With DFT-r2SCAN, we obtain for S incorporated on the As sublattice in ordered In0.25Al0.75As in No. 215 (ordered phase of the alloy) a Bader charge of the S atom in charge state +1 of -1.52 e and a Bader charge of the S atom in charge state -1 of -1.58 e.